First-principles data

Within r2SCAN+D3(BJ)-ATM, a (010) slab of ordered Sn0.5Si0.5O2 (~10 Å thick ({110} of the parent tetragonal lattice), outermost O replaced by S) is found to have a density of states within about 0.2 eV of the Fermi level of 0.079 states/eV per atom. Within DFT (PBE), the (110) surface plane of AgCuNiSn in F-43m (8.7 Å thick layer) (remark: doubtful) is found to have a density of states within about 0.2 eV of the Fermi level of 0.477 states/eV per atom. Within optB88-vdW, the (100) surface of C54 TiGe2 in Fddd (6.3 Å film) is found to have a density of states within about 0.2 eV of the Fermi level of 0.844 states/eV per atom. The (010) surface plane of TiVSi4 in Amm2 (5.2 Å thick layer) was studied in DFT (PBEsol), where its density of states within about 0.2 eV of the Fermi level equals 0.746 states/eV per atom.